First-principles data

Formula & Symmetry & System & measured & Theory & Result \\
\hline
rhombohedral CrF$_{3}$ & No. 167 & - & a = 4.98, c = 13.22 Å (trigonal) & GGA-PBE & cell length a 5.066 Å; c-axis lattice parameter 13.34 Å \\
monoclinic In$_{2}$GaAl$_{2}$Sb$_{5}$ & No. 8 & germanium-for-aluminum substitution (site 1 of 2), site fraction 1/6 & - & GGA-PBE & cell length a 7.870 Å; unit-cell edge length b 4.543 Å; c-axis lattice parameter 18.58 Å; doped-site bond distance d$_{avg}$, averaged over the 4 nearest neighbours 2.782 Å; volume change per atom 0.658 % \\
rhombohedral SbI3 & R-3 & - & a = 7.466, c = 20.89 Å (BiI3 type, rhombohedral, hexagonal axes) & r2SCAN+D3(BJ) & cell length a 7.446 Å; c-axis lattice parameter 20.82 Å \\
Zr2N2S & P63/mmc & F substituting for S, 1 in 8 & - & r²SCAN & cell length a 3.617 Å; c-axis lattice parameter 12.82 Å; doped-site bond distance d$_{avg}$, averaged over the 12 nearest neighbours 2.965 Å; volume change per atom -0.378 % \\
trigonal Ge$_{2}$SbBiS$_{5}$ & No. 156 & - & - & rev-vdW-DF2 & cell length a 3.913 Å; c-axis lattice parameter 15.57 Å; D$_{calc}$ 5.118 g/cm³; mean NN distance 2.712 Å; average interlayer spacing 15.57 Å \\
trigonal Hg$_{2}$SSe & No. 156 & - & - & GGA-PBEsol & cell length a 4.252 Å; c-axis lattice parameter 6.963 Å; D$_{calc}$ 7.803 g/cm³; mean NN distance 2.579 Å; shortest interatomic contact 2.551 Å \\
GeSi2N4 & P21/m & O substituting for N (site 2 of 4), 1 in 16 & - & DFT-LDA & cell length a 7.700 Å; unit-cell edge length b 2.970 Å; c-axis lattice parameter 7.764 Å; doped-site bond distance d$_{avg}$, averaged over the 3 nearest neighbours 1.808 Å; volume change per atom 1.265 % \\
ThCr2Si2-type BaRh2As2 & I4/mmm & Al substituting for As, 1 in 10 & - & r²SCAN & cell length a 4.079 Å; c-axis lattice parameter 12.92 Å; doped-site bond distance d$_{avg}$, averaged over the 4 nearest neighbours 2.431 Å; volume change per atom 0.446 % \\
wurtzite ZnS & P63mc & - & a = 3.822, c = 6.26 Å (wurtzite, 300 K) & GGA-PBE & cell length a 3.845 Å; c-axis lattice parameter 6.306 Å \\
GeSi3O8 & C2 & - & - & GGA-PBE & cell length a 7.206 Å; unit-cell edge length b 7.203 Å; c-axis lattice parameter 7.106 Å \\
SnSi5C6 & P3m1 & - & - & GGA-PBE & cell length a 3.177 Å; c-axis lattice parameter 15.67 Å \\
SnSiO4 & P-421m & - & - & GGA-PBE & cell length a 4.525 Å; c-axis lattice parameter 5.975 Å \\
hexagonal TaNbN$_{2}$ & No. 187 & - & - & GGA-PBEsol & cell length a 2.930 Å; c-axis lattice parameter 11.46 Å \\
A15 Mo$_{3}$Ga & - & - & a = 4.943 Å (β-W type) & r²SCAN & cell length a 4.945 Å \\
monoclinic Ga$_{4}$AsPSb$_{2}$ & No. 6 & selenium-for-phosphorus substitution, site fraction 1/4 & - & r²SCAN & cell length a 6.786 Å; unit-cell edge length b 4.196 Å; c-axis lattice parameter 7.126 Å; doped-site bond distance d$_{avg}$, averaged over the 4 nearest neighbours 2.589 Å; volume change per atom 1.677 % \\
rhombohedral GaAlN$_{2}$ & No. 166 & - & - & GGA-PBE & cell length a 2.949 Å; c-axis lattice parameter 14.46 Å; D$_{calc}$ 5.704 g/cm³; mean NN distance 2.071 Å; average distance between Ga and its 6 nearest neighbours 2.118 Å \\
monoclinic HfZrS$_{2}$Te$_{2}$ & No. 6 & - & - & r2SCAN+D3(BJ) & cell length a 6.357 Å; unit-cell edge length b 3.807 Å; c-axis lattice parameter 6.595 Å \\
La3Al11 & C2/m & Ge substituting for Al (12-fold site), 1 in 22 & - & r²SCAN & cell length a 13.78 Å; unit-cell edge length b 10.13 Å; c-axis lattice parameter 4.440 Å; doped-site bond distance d$_{avg}$, averaged over the 12 nearest neighbours 3.102 Å; volume change per atom 0.160 % \\
hexagonal ReFe$_{3}$ & No. 194 & titanium-for-rhenium substitution, 16.7% Ti-doped & - & GGA-PBE & cell length a 5.083 Å; c-axis lattice parameter 4.069 Å; doped-site bond distance d$_{avg}$, averaged over the 12 nearest neighbours 2.559 Å; volume change per atom 0.530 % \\
tetragonal Ba$_{2}$ZrSnO$_{6}$ & No. 123 & - & - & GGA-PBEsol & cell length a 5.854 Å; c-axis lattice parameter 4.170 Å \\
monoclinic CdSn$_{5}$O$_{6}$ & No. 6 & - & - & PBE+D3(BJ) & cell length a 6.029 Å; unit-cell edge length b 3.898 Å; c-axis lattice parameter 8.925 Å; conventional unit-cell parameter β 97.22 degrees \\
Li & Im-3m & - & a = 3.509 Å (bcc, 293 K) & GGA-PBE & cell length a 3.437 Å \\
PtPd2 & I4/mmm & - & - & GGA-PBE & cell length a 2.796 Å; c-axis lattice parameter 11.79 Å; D$_{calc}$ 14.69 g/cm³; mean NN distance 2.788 Å; shortest interatomic contact 2.788 Å \\
Cu2GaScO4 & P-3m1 & In substituting for Ga, 1 in 4 & - & GGA-PBEsol & cell length a 3.136 Å; c-axis lattice parameter 11.39 Å; doped-site bond distance d$_{avg}$, averaged over the 6 nearest neighbours 2.167 Å; volume change per atom 2.810 % \\